First-principles data

β-silicon nitride, point defect Pd_Si, charge -3, spin 1/2, about C1 symmetry, nucleus: N with 2 Si at 1.65 Å and 1 Pd at 2.13 Å, 2.13 Å from the atom with the most spin by hybrid DFT (HSE06) -> atomic p spin population ρ_p (PAW sphere) 0.094 electrons
C_i near the SiO2/4H-SiC(0001) and (000-1) interfaces (structure model 3), 1.3 Å into the amorphous SiO2 from interface 1, the Si face, (0001), of 4H-SiC against SiO2, bonded to 1 O + 1 Si at charge +2, bonded to 1 O + 2 Si at charge -2 by hybrid DFT (HSE06) (remark: one site in one model) -> total spin moment in charge state -1 1 Bohr magnetons, nearest-neighbor distance of the C atom, to O, charge state -1 1.336 Å, IAO charge on the carbon atom (q = -1) -0.39 e, Hirshfeld spin on the main spin-bearing atom, C, q = -1 0.51 Bohr magnetons
shorted MIM structure with TiN(001) plates and a (001)-oriented P4mm KNbO3 insulator, 16 cation planes thick, ending in NbO2 below and KO above, rock-salt TiN strained to fit the film, started as one domain, polarized away from the top interface, at the interface that the polarization points toward by r2SCAN+rVV10 (remark: not checked against measurements; the electrode is strained by up to 6.0%) -> areal density of O(film)–Ti(electrode) contacts 12.7 per nm², closest O(film)···Ti(electrode) contact 2.06 Å, mean contact distance between the film's oxygen and the electrode's titanium atoms 2.06 Å, areal density of Nb(film)–N(electrode) contacts 6.3 per nm², closest Nb(film)···N(electrode) contact 2.21 Å, mean contact distance between the film's niobium and the electrode's nitrogen atoms 2.21 Å
one Sc atom on suspended single-layer 1T-TiS2 with a closest-spaced pair of V_S, one per face by RPBE on r2SCAN+rVV10 geometries (remark: not checked against measurements; the empty opening is metastable; assumes that the spin changes freely; at its deepest site the atom has taken the place of one Ti, which it pushed off) -> activation energy for penetration of the sheet from its lowest-energy site 1.37 eV
amorphous In-Ga-O with In:Ga = 1:2, O atom (bonded to 1 In and 2 Ga; 3.30 Å from the defect) at an O vacancy (charge +2; the missing O was bonded to 1 In and 2 Ga; nearest metals Ga at 2.1 Å, Ga at 2.4 Å, Ga at 2.8 Å, In at 3.2 Å and Ga at 3.4 Å) by HSE06 on r2SCAN geometries (remark: such values missed their lab check; a learned potential made the glass; includes a lasting rearrangement of the glass; the sign means little, as η is near 1) -> ¹⁷O QCC (C_Q) 4.26 MHz
gas-phase insertion NbH3Cp2 + SiF2 → NbH2(SiHF2)Cp2 by ωB97M-V//ωB97X-D3(BJ) (remark: this method missed its lab check on activation energies) -> activation enthalpy at 298 K relative to the separated reactants on the singlet surface 2.8 kJ mol⁻¹
hydroxylated monoclinic HfO2(-111), with 2.3 terminal OH and 2.3 bridging OH per nm², surface Hf atom (bonded to 6 O, and to O of the adsorbate; 1.5 Å below the adsorbate-free surface's top heavy atom) beside the adsorbed product of the step O-MoCl4* + H2O → O-MoCl3(OH)* + HCl (earlier: MoCl5 binds at O-H and loses Cl as HCl), coverage 0.76 per nm² by PBEsol ΔSCF on r2SCAN+rVV10 geometries (remark: its lab check passed, but had no case like this; its calibration, in a metal, may not carry over; the product may have lower forms; less sure for a transition metal in a compound) -> Hf 4f7/2 BE (vs. E_vac of the adsorbate-free surface, one-point calibration to experiment) 21.25 eV
ZnTe (F-43m), vanadium (V, which isn't a vacancy) on Zn's site by r2SCAN+rVV10 with HSE06 band edges (remark: a further charge may be stable; this method missed its lab check) -> highest stable charge state 1 e, minimum stable charge state -1 e
the product complex of the gas-phase abstraction VOCl3 + SiCl3 → VOCl2 + SiCl4, doublet by ωB97X-D3(BJ) -> entropy relative to the separated reactants at 298 K and 1 bar -156.4 J/(mol K), vanadium–chlorine interatomic distance for the additional bond joining the reactants 2.45 Å, V–Cl Mayer BO (additional inter-reactant bond) 0.42, Hirshfeld fragment charge (first reactant) -0.33 e, N_α − N_β on the first reactant fragment 0.98
rutile tin dioxide (P42/mnm), point defect Tc_Sn, charge +1, spin 1, about C2h symmetry, nucleus: Sn with 6 O at 2.06 to 2.10 Å, 3.73 Å from the atom with the most spin, mean of 2 alike by r2SCAN on HSE06 geometries (remark: the isotropic part lacks core polarization) -> a_iso(¹¹⁹Sn) -38.8 MHz, anisotropic ¹¹⁹Sn hyperfine coupling constant b (A∥ = a + 2b) -1.84 MHz
amorphous phase of In-Ga-Zn-O with 1:4:1 cation stoichiometry, Zn atom (bonded to 5 O; 3.73 Å from the defect) at an O vacancy (charge +2; the missing O was bonded to 1 In, 1 Ga and 1 Zn; nearest metals Ga at 2.4 Å, Zn at 2.6 Å, In at 2.6 Å, Ga at 2.8 Å and Ga at 2.9 Å) by DFT (r2SCAN) (remark: not checked against measurements; a learned potential made the glass; without the cell's charged background, about 0.2 eV higher per unit of positive charge; with the core hole its sign may differ) -> initial-state Zn 1s core-level binding energy shift relative to the Zn average in the defect-free film 0.11 eV, Zn 1s binding energy shift in the initial-state approximation, relative to the same atom without the defect 0.09 eV
amorphous Ga-Zn oxide (Ga:Zn = 5:1), H atom (neighbours Ga at 1.55 Å (which has 4 O); nearest O at 2.35 and 2.44 Å) at interstitial H (charge -1; as H on metal; nearest metals Ga at 1.6 Å, Ga at 2.3 Å, Ga at 2.6 Å, Ga at 3.0 Å and Ga at 3.2 Å) by HSE06 on r2SCAN geometries (remark: such values missed their lab check, which had only other elements; a learned potential made the glass; usually not the lowest form at this charge) -> ²H quadrupole coupling C_Q (eQV_zz/h) 0.078 MHz, η_Q 0.19
bare Mo(110) surface, band of the bend of CH bonded to two C and two Mo (mixed with the C-C stretch of CH bonded to two C and two Mo; C-C stretch of CH bonded to two C and Mo; the 2nd highest in wavenumber of 7 such; one mode per cell) at the reacting site before the step C5H5* → C5H4* + H* (earlier: Cp is adsorbed alone), 1.1 nm² cell by rev-vdW-DF2 (remark: not checked against measurements) -> per-cell infrared absorption intensity for light polarized normal to the surface 0.0 km/mol
SiO2 on Si0.5Ge0.5(001) strained to Si, Si dangling bond (backed by two Si and one Ge, a model of the Pb1 centre) near the interface, 1.0 Å into the Si0.5Ge0.5 from interface 1, total charge 0, reaction: Si• + H2O → Si-OH + H by RPBE + transition-state theory with a kT/h prefactor (remark: one path at one site in one model; the released atom ends up bonded, not free; an end point may not be fully relaxed; not checked against measurements) -> order of magnitude, log10(k/s⁻¹), of the forward rate with zero-point vibrational energy correction at 125 °C -7.7, order of magnitude, log10(k/s⁻¹), of the forward rate with zero-point vibrational energy correction at 400 °C 0.9
hydroxylated wurtzite ZnO(0001) (5.6 bridging OH nm⁻²), reaction OH* + N2H4 → NHNH2* + H2O (surface group's replacement), 1.08 nm² cell by rev-vdW-DF2//r2SCAN+rVV10 (remark: not checked against measurements; the polar slab has an unscreened field) -> energy of the separated products relative to the separated reactants, at the best site found -0.42 eV
gas-phase reaction [InMe2(OiPr)]2 → 2 InMe2(OiPr) by a collision-limit estimate on r2SCAN-D4//PBE0-D3(BJ) (remark: not checked against measurements) -> upper-bound log10 k(p→∞) at 200 °C, with k in s⁻¹ -2.0, upper-bound log10 k(p→∞) at 300 °C, with k in s⁻¹ 2.1
amorphous InGaZnO4 cooled from the melt at 270 K/ps, O atom (bonded to 1 In, 1 Ga and 1 Zn; to 1 In, 1 Ga and 2 Zn without the defect; 3.47 Å from the defect) at an O vacancy with one H 4.0 Å away (charge +1; as H on metal; the missing O was bonded to 1 In and 2 Zn; the metals nearest to the vacant site are Zn at 1.8 Å, In at 2.2 Å, Zn at 2.3 Å, In at 2.8 Å and Ga at 3.1 Å) by DFT (r2SCAN) (remark: not checked against measurements; a learned potential made the glass; includes a lasting rearrangement of the glass; without the cell's charged background, about 0.2 eV higher per unit of positive charge; with the core hole its sign may differ) -> initial-state O 1s core-level binding energy shift relative to the O average in the defect-free film -0.03 eV, O 1s binding energy shift in the initial-state approximation, relative to the same atom without the defect 0.03 eV
SiHCl3* → SiHCl2* + Cl* step on CsCl-type RuSi(110) with Ru/Si termination and a CO precoverage of 6.2 nm⁻², 0.97 nm² cell by rev-vdW-DF2 (remark: DFT didn't follow the whole path) -> stretched Cl-Si bond length in the TS geometry (bond breaking) 2.23 Å, ν_imag of the transition state (magnitude, slab frozen) 69 cm-1, net Bader charge of the adsorbate at the transition state -0.19 e, change in forward activation energy on including zero-point energy -0.02 eV
third intermediate (INT3) in the aqueous HF cleavage of the Ge-O bond of Ge(OH)-OGeOH, a cluster model of GeO, 3 further explicit waters, etchant at 1 mol/L, associative path; at this point: adduct by B3LYP-D4/C-PCM -> d(Ge–O) for the bond to the leaving group 2.015 Å, new Ge–F bond length 1.867 Å, angle of the new bond relative to the bond to the leaving group 91 °
gallium nitride, V_Ga–Cd_Ga pair, net spin 2 μB at charge +2 and 1 μB at charge +1 by hybrid DFT (HSE06) (remark: the same atoms are lower as another defect; the carrier changes its orbital on the way; such barriers missed their lab check, and real ones can be far lower) -> nonradiative electron capture barrier in the Marcus approximation, charge state +2 before capture 1.63 eV, ΔE_b for hole capture, q = +1 (classical, from potential energy curves along the configuration coordinate) 0.01 eV, Marcus activation energy for hole capture by the defect in charge state +1 0.01 eV
α-beryllium oxide, H_i–B_Be pair, charge -4, C1 symmetry, local vibrational mode: the highest of 2, mainly a stretch of B-H by DFT (r2SCAN) (remark: the structure may be metastable in r2SCAN) -> fraction of the mode's kinetic energy localized on the defect's H atom 0.93, fraction of the mode's kinetic energy localized on the defect's B atom 0.07, polar angle θ of the displacement relative to c (defect H) 74 °
bixbyite In2O3 (Ia-3), C on O's site next to interstitial H, net spin 1 μB at charge 0 and 0 μB at charge -1 by DFT (r2SCAN) (remark: one charge is never the lowest (negative U); this method missed its lab check) -> (0/−) thermodynamic transition level above the valence band edge 1.62 eV, (0/−) thermodynamic transition level below the conduction band edge 0.05 eV
substitutional C on an O site with added H near the amorphous SiO2/amorphous InGaZnO4 interface, 1.2 Å into the amorphous SiO2 from interface 1 by hybrid DFT (HSE06) (remark: one site in one model; includes a wider rearrangement of the stack; an unsure charge correction; its depth differs with its charge; the passivant doesn't stay bonded at the defect; not checked against measurements) -> E_b (positive if bound) vs. interstitial H 4.1 Å into amorphous SiO2, E_F at the valence band maximum of amorphous InGaZnO4 0.06 eV
corundum (alumina), point defect Os_Al, charge +2, spin 3/2, about C3 symmetry, nucleus: Al with 6 O at 1.80 to 2.07 Å, 2.9 Å from the atom with the most spin, mean of 3 alike by DD-PBE0 on HSE06 geometries -> ²⁷Al C_Q -3.67 MHz, net unpaired spin inside the atomic Voronoi polyhedron 0.003 electrons